Relaxed structures from a DFT study of Cd on Ga's site next to Zn on Ga's site in GaN (P63mc)

They can include metastable forms and reference structures, such as a clean host or a free molecule. Learned potentials proposed many of the starting structures, and made any amorphous part.

A periodic cell (CdGa148N150Zn, charge -2), relaxed in DD-r2SCAN (18.4% exact exchange):
300
Lattice="15.8551 0 0 -7.9275 13.7309 0 0 0 15.4707" pbc="T T T"
Ga -0.002 1.831 0.002
Ga 3.165 1.839 0.003
Ga 9.52 1.838 0.003
Ga 12.685 1.83 0.002
Ga -1.586 4.585 0.001
Ga 1.592 4.568 0.005
Ga 4.756 4.577 -0.001
Ga 7.928 4.576 -0.001
Ga 11.095 4.566 0.003
Ga 0.028 7.302 0.002
Ga 6.342 7.324 -0.001
Cd -1.564 10.056 0.036
Ga 1.617 10.055 0.002
Ga 4.767 10.068 0.005
Ga 7.917 10.07 0.003
Ga -6.338 12.813 0
Ga 3.164 12.811 0.001
Ga 6.34 12.817 0.002
N -0.002 1.829 1.947
N 3.167 1.834 1.949
N 6.342 1.835 1.945
N 9.516 1.836 1.949
N 12.684 1.83 1.946
N -1.595 4.564 1.945
N 1.595 4.559 1.948
N 4.758 4.576 1.945
N 7.928 4.577 1.945
N 11.095 4.572 1.949
N 0.005 7.242 1.913
N -3.18 7.319 1.946
N 3.175 7.321 1.94
N 6.344 7.322 1.945
N 9.51 7.321 1.945
N -4.781 10.067 1.946
N 1.658 10.105 1.913
N 4.777 10.07 1.948
N 7.922 10.071 1.949
N -6.344 12.817 1.947
N -3.182 12.838 1.946
N -0.001 12.825 1.946
N 3.177 12.83 1.945
N 6.343 12.818 1.947
N -1.644 10.103 2.177
Ga 1.585 0.915 2.576
Ga 4.754 0.918 2.577
Ga 7.928 0.91 2.576
Ga 11.098 0.915 2.577
Ga 14.268 0.916 2.577
Ga -0.002 3.667 2.572
Ga 3.172 3.661 2.58
Ga 6.342 3.661 2.576
Ga 9.512 3.662 2.58
Ga 12.684 3.661 2.577
Ga -1.573 6.421 2.565
Ga 1.572 6.411 2.568
Ga 4.751 6.411 2.573
Ga 7.928 6.408 2.576
Ga 11.103 6.409 2.576
Zn 0.016 9.145 2.602
Ga -3.177 9.159 2.608
Ga 3.162 9.164 2.568
Ga 6.343 9.153 2.58
Ga 9.509 9.155 2.577
Ga -4.747 11.895 2.571
Ga -1.593 11.902 2.608
Ga 1.58 11.882 2.565
Ga 4.751 11.898 2.572
Ga 7.928 11.9 2.576
N 1.584 0.916 4.524
N 4.752 0.924 4.527
N 7.929 0.923 4.525
N 11.1 0.918 4.525
N 14.269 0.916 4.524
N -0.001 3.659 4.522
N 3.172 3.662 4.527
N 6.342 3.664 4.523
N 9.511 3.663 4.526
N 12.682 3.659 4.525
N -1.588 6.404 4.525
N 1.588 6.401 4.523
N 4.757 6.407 4.522
N 7.925 6.407 4.523
N 11.093 6.402 4.525
N 3.178 9.154 4.523
N 6.342 9.152 4.527
N 9.503 9.153 4.527
N -4.759 11.901 4.526
N 1.587 11.904 4.525
N 4.758 11.901 4.522
N 7.925 11.901 4.524
N -3.201 9.14 4.567
N 0.014 9.145 4.636
N -1.589 11.933 4.567
Ga -1.586 4.582 5.149
Ga 3.165 7.327 5.147
Ga -1.578 10.065 5.119
Ga 3.166 12.813 5.149
Ga -0.001 1.833 5.154
Ga 3.169 1.833 5.156
Ga 6.342 1.83 5.153
Ga 9.513 1.831 5.155
Ga 12.683 1.831 5.156
Ga 1.584 4.581 5.151
Ga 4.756 4.579 5.154
Ga 7.926 4.577 5.156
Ga 11.098 4.577 5.155
Ga -3.171 7.319 5.161
Ga 0.001 7.332 5.158
Ga 6.34 7.323 5.154
Ga 9.513 7.323 5.153
Ga -4.763 10.068 5.165
Ga 1.578 10.064 5.158
Ga 4.752 10.068 5.151
Ga 7.924 10.069 5.156
Ga -6.341 12.815 5.152
Ga -3.173 12.821 5.165
Ga 0.004 12.817 5.161
Ga 6.34 12.815 5.154
N -0.001 1.83 7.101
N 3.168 1.832 7.102
N 6.341 1.834 7.1
N 9.514 1.833 7.101
N 12.685 1.83 7.102
N -1.587 4.57 7.097
N 1.586 4.572 7.099
N 4.757 4.577 7.101
N 7.927 4.577 7.102
N 11.097 4.574 7.101
N -3.174 7.316 7.11
N 0 7.307 7.117
N 3.173 7.322 7.097
N 6.342 7.322 7.101
N 9.51 7.322 7.1
N -4.767 10.072 7.111
N -1.596 10.075 7.1
N 1.599 10.077 7.117
N 4.761 10.071 7.099
N 7.925 10.071 7.102
N -6.347 12.818 7.099
N -3.179 12.823 7.111
N 0.005 12.821 7.11
N 3.176 12.82 7.097
N 6.342 12.817 7.101
Ga 1.584 0.915 7.734
Ga 4.756 0.918 7.735
Ga 7.927 0.917 7.733
Ga 11.099 0.915 7.733
Ga 14.269 0.915 7.734
Ga -0.001 3.662 7.731
Ga 3.17 3.662 7.733
Ga 6.341 3.662 7.735
Ga 9.513 3.661 7.735
Ga 12.684 3.661 7.733
Ga -1.585 6.403 7.732
Ga 1.586 6.406 7.731
Ga 4.754 6.409 7.733
Ga 7.927 6.408 7.735
Ga 11.097 6.407 7.733
Ga -3.168 9.157 7.726
Ga -0.005 9.156 7.707
Ga 3.173 9.154 7.731
Ga 6.341 9.154 7.733
Ga 9.51 9.153 7.735
Ga -4.761 11.902 7.733
Ga -1.587 11.896 7.726
Ga 1.59 11.902 7.732
Ga 4.755 11.9 7.731
Ga 7.927 11.901 7.734
N 1.584 0.916 9.679
N 4.756 0.922 9.676
N 7.927 0.923 9.675
N 11.099 0.917 9.678
N 14.27 0.915 9.679
N 0 3.659 9.676
N 3.172 3.661 9.677
N 6.342 3.662 9.68
N 9.512 3.662 9.679
N 12.683 3.66 9.678
N -1.588 6.399 9.671
N 1.593 6.402 9.673
N 4.759 6.406 9.677
N 7.927 6.407 9.68
N 11.092 6.404 9.675
N 3.179 9.15 9.673
N -3.174 9.153 9.674
N 0 9.153 9.664
N 6.343 9.153 9.677
N 9.507 9.151 9.676
N -4.763 11.904 9.672
N -1.586 11.903 9.674
N 1.592 11.906 9.671
N 4.758 11.901 9.676
N 7.927 11.901 9.679
Ga 0 1.831 10.315
Ga 3.171 1.831 10.315
Ga 6.342 1.83 10.317
Ga 9.513 1.83 10.314
Ga 12.683 1.831 10.315
Ga -1.585 4.577 10.314
Ga 1.586 4.577 10.312
Ga 4.756 4.577 10.314
Ga 7.928 4.577 10.315
Ga 11.099 4.577 10.314
Ga -3.171 7.319 10.301
Ga 0 7.321 10.295
Ga 3.171 7.323 10.312
Ga 6.341 7.323 10.314
Ga 9.514 7.323 10.317
Ga -4.759 10.071 10.303
Ga -1.583 10.068 10.315
Ga 1.587 10.07 10.295
Ga 4.757 10.069 10.312
Ga 7.927 10.069 10.315
Ga -6.342 12.815 10.317
Ga -3.174 12.816 10.303
Ga 0.003 12.817 10.301
Ga 3.171 12.815 10.314
Ga 6.341 12.815 10.315
N -3.173 7.306 12.23
N 0.002 7.303 12.225
N -4.772 10.077 12.233
N 1.603 10.077 12.225
N -3.186 12.824 12.233
N 0.014 12.826 12.23
N -0.001 1.83 12.258
N 3.168 1.832 12.255
N 6.342 1.83 12.258
N 9.516 1.833 12.255
N 12.685 1.83 12.257
N -1.585 4.57 12.255
N 1.586 4.57 12.251
N 4.757 4.576 12.257
N 7.928 4.577 12.259
N 11.098 4.573 12.255
N 3.173 7.322 12.252
N 6.343 7.323 12.257
N 9.513 7.323 12.258
N -1.583 10.068 12.259
N 4.763 10.072 12.251
N 7.925 10.071 12.255
N -6.346 12.817 12.259
N 3.177 12.818 12.255
N 6.342 12.816 12.258
Ga 1.586 0.915 12.895
Ga 4.754 0.912 12.897
Ga 7.93 0.911 12.897
Ga 11.098 0.914 12.894
Ga 14.269 0.915 12.893
Ga 0 3.663 12.895
Ga 3.17 3.661 12.894
Ga 6.342 3.659 12.895
Ga 9.515 3.66 12.895
Ga 12.685 3.662 12.894
Ga -1.585 6.412 12.886
Ga 1.583 6.406 12.891
Ga 4.754 6.409 12.895
Ga 7.929 6.409 12.895
Ga 11.104 6.407 12.897
Ga -3.189 9.142 12.879
Ga 0.026 9.139 12.877
Ga 3.171 9.156 12.891
Ga 6.342 9.155 12.894
Ga 9.515 9.157 12.897
Ga -4.752 11.897 12.891
Ga -1.584 11.921 12.879
Ga 1.582 11.897 12.886
Ga 4.755 11.899 12.895
Ga 7.928 11.899 12.895
N 0.201 9.038 14.749
N 1.581 0.916 14.839
N 11.103 0.918 14.837
N 14.27 0.915 14.837
N 4.737 0.952 14.835
N 7.947 0.952 14.836
N -0.001 3.657 14.838
N 3.174 3.659 14.835
N 6.343 3.666 14.837
N 9.512 3.662 14.836
N 12.684 3.656 14.837
N -1.59 6.402 14.823
N 1.616 6.366 14.822
N 4.764 6.403 14.836
N 7.924 6.405 14.837
N 11.076 6.372 14.836
N -3.356 9.047 14.755
N 3.222 9.148 14.822
N 6.345 9.152 14.835
N 9.472 9.152 14.835
N -4.759 11.901 14.835
N 1.588 11.907 14.823
N 4.76 11.903 14.838
N 7.924 11.903 14.839
N -1.585 12.113 14.755
Ga 6.342 1.829 15.466
Ga -3.189 7.311 15.465
Ga 3.169 7.324 15.463
Ga 9.515 7.323 15.466
Ga -4.776 10.054 15.467
Ga -3.168 12.839 15.467
Ga 0.001 12.837 15.465

A periodic cell (CdGa148N150Zn, charge -1, net moment 1 μB), relaxed in r2SCAN:
300
Lattice="15.919 0 0 -7.9595 13.7863 0 0 0 15.5531" pbc="T T T"
Ga -0.001 1.837 0
Ga 3.183 1.838 0
Ga 6.366 1.841 -0.001
Ga 12.735 1.839 0
Ga -1.593 4.594 -0.001
Ga 4.775 4.595 0
Ga 7.959 4.598 0
Ga 11.142 4.597 0
Ga -0.004 7.345 0.015
Ga 3.186 7.347 0.011
Ga -3.186 7.353 0.001
Ga 6.367 7.354 -0.001
Ga 9.551 7.354 -0.001
Ga -4.778 10.11 0.001
Ga -1.6 10.113 0.003
Ga 4.781 10.111 0.011
Ga 7.96 10.11 -0.001
Ga -6.367 12.867 -0.001
Ga -3.184 12.87 0
Ga -0.006 12.877 0.013
Ga 3.185 12.874 0.011
N -0.001 1.837 1.954
N 3.181 1.838 1.953
N 6.365 1.842 1.952
N 9.551 1.842 1.952
N 12.736 1.839 1.953
N -1.593 4.591 1.952
N 1.591 4.59 1.951
N 4.775 4.595 1.953
N 7.959 4.597 1.954
N 11.142 4.596 1.953
N -3.187 7.35 1.954
N -0.002 7.344 1.966
N 3.185 7.348 1.962
N 6.368 7.353 1.952
N 9.55 7.353 1.953
N -4.78 10.112 1.955
N -1.598 10.113 1.96
N 1.593 10.111 1.953
N 4.78 10.112 1.963
N 7.96 10.111 1.953
N -6.37 12.868 1.953
N -3.19 12.872 1.953
N -0.003 12.874 1.965
N 3.188 12.872 1.962
N 6.37 12.869 1.952
Ga 1.591 0.918 2.593
Ga 4.774 0.921 2.592
Ga 7.958 0.925 2.592
Ga 11.142 0.923 2.593
Ga 14.326 0.919 2.592
Ga -0.001 3.674 2.592
Ga 3.183 3.675 2.592
Ga 6.367 3.677 2.593
Ga 9.551 3.678 2.593
Ga 12.734 3.676 2.592
Ga -1.597 6.429 2.591
Ga 1.592 6.427 2.591
Ga 4.778 6.432 2.593
Ga 7.959 6.435 2.593
Ga 11.142 6.434 2.593
Ga -3.187 9.191 2.589
Ga 0 9.193 2.585
Ga 3.181 9.192 2.589
Ga 6.37 9.19 2.593
Ga 9.55 9.192 2.593
Ga -4.778 11.95 2.592
Ga 1.591 11.948 2.588
Ga 7.959 11.949 2.592
Ga -1.597 11.951 2.588
Ga 4.778 11.951 2.593
N 1.591 0.918 4.545
N 4.774 0.922 4.543
N 7.958 0.929 4.54
N 11.142 0.925 4.542
N 14.326 0.918 4.545
N -0.001 3.673 4.544
N 3.184 3.675 4.544
N 6.367 3.679 4.544
N 9.551 3.679 4.546
N 12.733 3.675 4.544
N -1.599 6.426 4.537
N 1.594 6.424 4.536
N 4.78 6.431 4.543
N 7.96 6.435 4.546
N 11.14 6.433 4.544
N -3.189 9.188 4.539
N -0.001 9.189 4.54
N 3.183 9.19 4.544
N 6.371 9.189 4.544
N 9.55 9.19 4.545
N -4.778 11.949 4.543
N 7.959 11.948 4.545
N -1.598 11.953 4.534
N 1.592 11.95 4.541
N 4.78 11.951 4.54
Ga -0.001 1.836 5.186
Ga 3.184 1.837 5.186
Ga 6.366 1.84 5.186
Ga 9.55 1.84 5.187
Ga 12.734 1.838 5.185
Ga -1.593 4.593 5.184
Ga 1.591 4.592 5.186
Ga 4.775 4.595 5.185
Ga 7.959 4.597 5.186
Ga 11.143 4.596 5.186
Ga -0.002 7.343 5.162
Ga 3.182 7.347 5.173
Ga -3.184 7.352 5.182
Ga 6.367 7.353 5.187
Ga 9.552 7.354 5.186
Ga -4.776 10.111 5.183
Ga -1.598 10.116 5.17
Ga 1.589 10.112 5.185
Ga 4.778 10.112 5.175
Ga 7.96 10.11 5.186
Ga -6.367 12.866 5.187
Ga -3.185 12.869 5.184
Ga -0.006 12.873 5.171
Ga 3.186 12.871 5.174
Ga 6.367 12.867 5.187
N -0.001 1.834 7.138
N 3.181 1.838 7.137
N 6.363 1.843 7.135
N 9.552 1.842 7.137
N 12.737 1.839 7.135
N -1.593 4.587 7.134
N 1.591 4.588 7.137
N 4.774 4.593 7.135
N 7.959 4.598 7.138
N 11.144 4.596 7.137
N -3.181 7.348 7.129
N -0.002 7.325 7.1
N 3.182 7.335 7.116
N 6.366 7.353 7.139
N 9.553 7.354 7.139
N -4.778 10.113 7.131
N -1.605 10.121 7.111
N 1.59 10.113 7.143
N 4.786 10.116 7.119
N 7.962 10.11 7.138
N -6.369 12.866 7.138
N -3.191 12.872 7.129
N -0.013 12.884 7.106
N 3.196 12.877 7.115
N 6.369 12.867 7.139
Ga -0.023 9.17 7.727
Ga 1.592 0.917 7.777
Ga 4.775 0.918 7.78
Ga 7.955 0.922 7.781
Ga 11.144 0.921 7.779
Ga 14.325 0.918 7.778
Ga -0.001 3.672 7.777
Ga 3.183 3.674 7.778
Ga 6.366 3.677 7.778
Ga 9.551 3.678 7.779
Ga 12.734 3.675 7.777
Ga -1.591 6.428 7.772
Ga 1.588 6.432 7.77
Ga 4.772 6.431 7.778
Ga 7.96 6.436 7.779
Ga 11.148 6.436 7.779
Ga -3.18 9.192 7.776
Ga 3.198 9.177 7.753
Ga 6.367 9.194 7.777
Ga 9.557 9.194 7.778
Ga -4.771 11.949 7.778
Ga 4.77 11.948 7.774
Ga 7.96 11.948 7.779
Ga -1.589 11.957 7.787
Ga 1.584 11.983 7.758
N -0.161 9.039 9.618
N 1.59 0.917 9.73
N 4.765 0.937 9.731
N 14.328 0.917 9.731
N 7.946 0.98 9.728
N 11.16 0.958 9.729
N 0 3.667 9.731
N 3.182 3.674 9.731
N 6.367 3.687 9.729
N 9.553 3.689 9.73
N 12.734 3.676 9.729
N -1.612 6.395 9.725
N 1.596 6.417 9.727
N 4.794 6.406 9.729
N 7.964 6.438 9.731
N 11.14 6.427 9.73
N 3.335 9.085 9.655
N -3.234 9.153 9.701
N 6.393 9.192 9.73
N 9.556 9.194 9.731
N 4.77 11.949 9.73
N -4.774 11.952 9.731
N -1.59 12.024 9.706
N 7.96 11.95 9.732
N 1.581 12.169 9.65
Ga 0.001 1.831 10.37
Ga 3.179 1.839 10.371
Ga 9.551 1.85 10.365
Ga 12.742 1.847 10.372
Ga 6.357 1.854 10.369
Ga -1.596 4.578 10.372
Ga 1.592 4.588 10.37
Ga 4.778 4.586 10.371
Ga 7.959 4.6 10.368
Ga 11.144 4.597 10.369
Ga -0.019 7.309 10.37
Ga 3.2 7.328 10.366
Ga -3.181 7.353 10.366
Ga 6.368 7.352 10.366
Ga 9.557 7.355 10.368
Ga -4.761 10.115 10.371
Zn -1.607 10.141 10.393
Cd 1.564 10.137 10.39
Ga 4.787 10.104 10.367
Ga 7.971 10.114 10.372
Ga -6.363 12.866 10.37
Ga -3.169 12.873 10.365
Ga -0.018 12.916 10.36
Ga 3.178 12.901 10.364
Ga 6.363 12.864 10.369
N -0.001 1.835 12.324
N 3.18 1.839 12.325
N 6.363 1.845 12.325
N 9.552 1.844 12.323
N 12.737 1.84 12.326
N -1.592 4.59 12.326
N 1.59 4.594 12.325
N 4.774 4.594 12.326
N 7.959 4.599 12.323
N 11.144 4.596 12.324
N -0.002 7.348 12.326
N 3.185 7.35 12.325
N -3.184 7.352 12.324
N 6.367 7.354 12.322
N 9.552 7.354 12.322
N -4.776 10.111 12.325
N 4.773 10.107 12.324
N 7.961 10.111 12.325
N -6.368 12.867 12.324
N -3.183 12.872 12.325
N -0.001 12.88 12.326
N 3.18 12.872 12.325
N 6.364 12.865 12.324
N -1.592 10.112 12.4
N 1.585 10.11 12.555
Ga 1.592 0.917 12.961
Ga 4.776 0.918 12.96
Ga 7.957 0.922 12.96
Ga 11.141 0.92 12.961
Ga 14.326 0.917 12.961
Ga 0 3.675 12.962
Ga 3.182 3.676 12.962
Ga 6.367 3.679 12.963
Ga 9.551 3.679 12.96
Ga 12.734 3.677 12.964
Ga -1.593 6.434 12.962
Ga 1.589 6.438 12.962
Ga 4.774 6.434 12.962
Ga 7.96 6.437 12.959
Ga 11.146 6.437 12.959
Ga -3.171 9.198 12.965
Ga -0.022 9.19 13.007
Ga 3.184 9.185 12.996
Ga 6.366 9.193 12.96
Ga 9.556 9.193 12.96
Ga -4.769 11.949 12.958
Ga -1.586 11.94 12.964
Ga 4.765 11.946 12.959
Ga 7.959 11.949 12.96
Ga 1.582 11.96 12.996
N 1.591 0.919 14.915
N 4.773 0.923 14.915
N 7.957 0.928 14.917
N 11.144 0.924 14.916
N 14.327 0.919 14.915
N -0.001 3.674 14.915
N 3.183 3.676 14.916
N 6.368 3.68 14.916
N 9.55 3.68 14.914
N 12.733 3.676 14.916
N -1.595 6.429 14.918
N 1.592 6.432 14.92
N 4.777 6.431 14.917
N 7.959 6.435 14.914
N 11.141 6.433 14.914
N -3.196 9.187 14.929
N 6.37 9.192 14.915
N 9.549 9.191 14.915
N -4.777 11.949 14.915
N 4.774 11.948 14.918
N 7.959 11.949 14.914
N -1.592 11.959 14.932
N -0.014 9.175 14.968
N 3.202 9.18 14.953
N 1.59 11.972 14.955
Ga 1.59 10.111 15.54
Ga 9.55 1.841 15.551
Ga 1.591 4.594 15.551
Ga 6.366 12.866 15.551

A periodic cell (CdGa148N150Zn, charge -2), relaxed in r2SCAN:
300
Lattice="15.919 0 0 -7.9595 13.7863 0 0 0 15.5531" pbc="T T T"
Ga -0.002 1.839 0.003
Ga 3.178 1.847 0.004
Ga 9.558 1.846 0.004
Ga 12.736 1.837 0.003
Ga -1.592 4.604 0.002
Ga 1.598 4.587 0.006
Ga 4.775 4.595 0
Ga 7.96 4.595 0
Ga 11.14 4.585 0.004
Ga 0.027 7.333 0.004
Ga 6.367 7.353 0
Cd -1.569 10.097 0.04
Ga 1.623 10.096 0.004
Ga 4.786 10.108 0.006
Ga 7.949 10.11 0.004
Ga -6.363 12.864 0.001
Ga 3.176 12.863 0.002
Ga 6.366 12.868 0.003
N 0.005 7.276 1.924
N 3.187 7.351 1.95
N 1.66 10.144 1.924
N -0.002 1.836 1.956
N 3.18 1.842 1.958
N 6.368 1.842 1.954
N 9.554 1.843 1.958
N 12.735 1.838 1.955
N -1.601 4.584 1.955
N 1.601 4.578 1.957
N 4.777 4.595 1.955
N 7.96 4.595 1.954
N 11.14 4.59 1.958
N -3.192 7.349 1.955
N 6.369 7.351 1.955
N 9.548 7.35 1.954
N -4.8 10.108 1.955
N 4.795 10.11 1.957
N 7.954 10.111 1.958
N -6.37 12.868 1.956
N -3.194 12.888 1.955
N -0.001 12.875 1.955
N 3.189 12.881 1.955
N 6.368 12.869 1.956
N -1.646 10.141 2.19
Ga 1.592 0.919 2.591
Ga 4.773 0.921 2.591
Ga 7.96 0.913 2.59
Ga 11.143 0.919 2.592
Ga 14.326 0.92 2.592
Ga -0.002 3.682 2.587
Ga 3.184 3.676 2.595
Ga 6.368 3.675 2.59
Ga 9.551 3.676 2.595
Ga 12.735 3.676 2.592
Ga -1.579 6.448 2.58
Ga 1.578 6.438 2.582
Ga 4.769 6.437 2.588
Ga 7.96 6.434 2.59
Ga 11.149 6.435 2.59
Ga -3.188 9.197 2.622
Zn 0.017 9.181 2.619
Ga 3.173 9.201 2.582
Ga 6.368 9.191 2.595
Ga 9.548 9.192 2.591
Ga -4.766 11.943 2.586
Ga -1.599 11.949 2.622
Ga 1.585 11.929 2.58
Ga 4.77 11.946 2.587
Ga 7.96 11.948 2.591
N 1.59 0.92 4.547
N 4.772 0.927 4.549
N 7.961 0.926 4.548
N 11.144 0.922 4.548
N 14.326 0.919 4.547
N -0.001 3.675 4.545
N 3.185 3.677 4.549
N 6.367 3.678 4.546
N 9.549 3.677 4.549
N 12.733 3.674 4.548
N -1.594 6.431 4.547
N 1.594 6.428 4.546
N 4.776 6.433 4.545
N 7.957 6.433 4.546
N 11.138 6.428 4.548
N 3.19 9.192 4.546
N 6.368 9.189 4.549
N 9.542 9.19 4.549
N -4.778 11.949 4.549
N 4.777 11.949 4.545
N 7.957 11.949 4.547
N 1.593 11.951 4.547
N -3.213 9.177 4.59
N -1.595 11.98 4.59
N 0.015 9.182 4.655
Ga -1.584 10.105 5.148
Ga -0.001 1.84 5.182
Ga 3.182 1.841 5.184
Ga 6.367 1.838 5.181
Ga 9.551 1.838 5.183
Ga 12.734 1.838 5.184
Ga -1.592 4.601 5.177
Ga 1.591 4.6 5.179
Ga 4.775 4.597 5.182
Ga 7.958 4.596 5.184
Ga 11.143 4.595 5.183
Ga -3.183 7.349 5.19
Ga 0.001 7.363 5.187
Ga 3.177 7.356 5.175
Ga 6.365 7.352 5.182
Ga 9.551 7.353 5.181
Ga -4.781 10.109 5.193
Ga 1.583 10.104 5.187
Ga 4.771 10.108 5.179
Ga 7.957 10.11 5.184
Ga -6.367 12.866 5.18
Ga -3.186 12.872 5.193
Ga 0.003 12.868 5.19
Ga 3.179 12.864 5.177
Ga 6.365 12.867 5.182
N -0.001 1.837 7.137
N 3.181 1.839 7.138
N 6.367 1.841 7.137
N 9.553 1.84 7.138
N 12.736 1.838 7.138
N -1.594 4.589 7.134
N 1.593 4.591 7.136
N 4.776 4.595 7.138
N 7.959 4.596 7.139
N 11.142 4.593 7.138
N -3.187 7.346 7.147
N 3.186 7.351 7.134
N 6.368 7.352 7.138
N 9.548 7.351 7.137
N -4.786 10.113 7.148
N -1.602 10.115 7.137
N 4.78 10.111 7.136
N 7.957 10.111 7.138
N -6.373 12.87 7.135
N -3.192 12.874 7.148
N 0.005 12.873 7.147
N 3.189 12.872 7.134
N 6.368 12.868 7.137
N 0 7.337 7.154
N 1.605 10.117 7.154
Ga 1.591 0.919 7.776
Ga 4.775 0.922 7.777
Ga 7.959 0.92 7.776
Ga 11.143 0.918 7.775
Ga 14.327 0.919 7.776
Ga -0.001 3.677 7.773
Ga 3.183 3.677 7.775
Ga 6.367 3.676 7.777
Ga 9.551 3.676 7.777
Ga 12.736 3.676 7.775
Ga -1.591 6.429 7.774
Ga 1.592 6.432 7.774
Ga 4.773 6.435 7.774
Ga 7.959 6.434 7.777
Ga 11.142 6.433 7.776
Ga -3.181 9.194 7.769
Ga -0.005 9.193 7.751
Ga 3.185 9.191 7.774
Ga 6.366 9.191 7.775
Ga 9.548 9.19 7.777
Ga -1.593 11.944 7.769
Ga 1.596 11.95 7.774
Ga 4.775 11.948 7.773
Ga 7.959 11.949 7.776
Ga -4.78 11.95 7.776
N 1.591 0.919 9.729
N 4.775 0.925 9.727
N 7.959 0.926 9.725
N 11.144 0.92 9.728
N 14.327 0.919 9.73
N 0 3.674 9.727
N 3.185 3.676 9.728
N 6.368 3.677 9.731
N 9.551 3.677 9.729
N 12.734 3.675 9.728
N -1.594 6.425 9.722
N 1.599 6.428 9.724
N 4.778 6.432 9.728
N 7.959 6.433 9.731
N 11.137 6.43 9.725
N -3.186 9.19 9.725
N 0 9.19 9.716
N 3.192 9.187 9.724
N 6.369 9.19 9.728
N 9.546 9.188 9.727
N 4.777 11.949 9.727
N 7.959 11.949 9.729
N -4.782 11.952 9.723
N -1.593 11.951 9.725
N 1.598 11.954 9.722
Ga 0 1.839 10.371
Ga 3.184 1.838 10.37
Ga 6.368 1.837 10.372
Ga 9.551 1.838 10.37
Ga 12.734 1.838 10.37
Ga -1.592 4.595 10.37
Ga 1.592 4.595 10.368
Ga 4.775 4.596 10.37
Ga 7.96 4.595 10.371
Ga 11.143 4.595 10.37
Ga -3.184 7.349 10.358
Ga 0 7.35 10.352
Ga 3.184 7.352 10.369
Ga 6.367 7.353 10.37
Ga 9.552 7.353 10.372
Ga -4.778 10.112 10.359
Ga -1.59 10.108 10.372
Ga 1.594 10.111 10.352
Ga 4.776 10.11 10.368
Ga 7.959 10.109 10.37
Ga -6.368 12.867 10.372
Ga -3.187 12.868 10.359
Ga 0.003 12.869 10.358
Ga 3.184 12.867 10.37
Ga 6.367 12.866 10.37
N -0.001 1.837 12.322
N 3.181 1.839 12.319
N 6.368 1.838 12.323
N 9.554 1.84 12.319
N 12.736 1.837 12.321
N -1.592 4.589 12.319
N 1.593 4.588 12.316
N 4.776 4.595 12.321
N 7.96 4.595 12.323
N 11.143 4.591 12.319
N -3.186 7.335 12.295
N 0.002 7.333 12.29
N 3.186 7.351 12.316
N 6.368 7.352 12.321
N 9.552 7.352 12.323
N -4.791 10.118 12.298
N -1.59 10.108 12.325
N 1.61 10.118 12.29
N 4.782 10.112 12.316
N 7.957 10.111 12.319
N -6.371 12.869 12.323
N -3.199 12.876 12.298
N 0.014 12.877 12.295
N 3.19 12.87 12.319
N 6.368 12.868 12.322
Ga -3.201 9.179 12.95
Ga 0.026 9.176 12.948
Ga -1.591 11.969 12.95
Ga 1.592 0.919 12.964
Ga 4.773 0.915 12.966
Ga 7.962 0.915 12.967
Ga 11.143 0.918 12.964
Ga 14.327 0.919 12.963
Ga 0 3.678 12.964
Ga 3.182 3.676 12.963
Ga 6.367 3.674 12.965
Ga 9.553 3.675 12.964
Ga 12.736 3.677 12.964
Ga -1.591 6.438 12.956
Ga 1.59 6.432 12.961
Ga 4.773 6.435 12.964
Ga 7.961 6.435 12.965
Ga 11.149 6.433 12.967
Ga 3.184 9.193 12.961
Ga 6.367 9.192 12.963
Ga 9.553 9.194 12.966
Ga -4.771 11.945 12.961
Ga 1.589 11.945 12.956
Ga 4.775 11.947 12.964
Ga 7.96 11.947 12.964
N -3.369 9.083 14.833
N 0.202 9.074 14.827
N -1.592 12.162 14.833
N 1.588 0.92 14.916
N 11.148 0.921 14.915
N 14.327 0.919 14.914
N 4.756 0.955 14.913
N 7.979 0.956 14.914
N -0.001 3.672 14.916
N 3.187 3.674 14.912
N 6.368 3.68 14.915
N 9.551 3.677 14.914
N 12.736 3.671 14.915
N -1.596 6.428 14.901
N 1.622 6.392 14.901
N 4.783 6.429 14.914
N 7.956 6.431 14.915
N 11.121 6.398 14.914
N 3.235 9.185 14.901
N 6.371 9.189 14.912
N 9.51 9.189 14.913
N -4.778 11.949 14.913
N 1.594 11.954 14.901
N 4.779 11.95 14.916
N 7.956 11.951 14.916
Ga 6.368 1.836 15.549
Ga -3.202 7.341 15.548
Ga 3.182 7.354 15.546
Ga 9.553 7.353 15.549
Ga 0.001 12.888 15.548
Ga -4.794 10.095 15.55
Ga -3.18 12.89 15.55
